Simulation summary

La3Mg2Ag4 (space group C2/m)
functional: r²SCAN
colour CIELAB (L*): 84
colour CIELAB (a*): -2
colour CIELAB (b*): 10
colour CIELAB (C*): 10

NiIrSn4 (space group P4/mmm)
functional: r²SCAN
colour CIELAB (L*): 79
colour CIELAB (a*): -3
colour CIELAB (b*): 0.00
colour CIELAB (C*): 3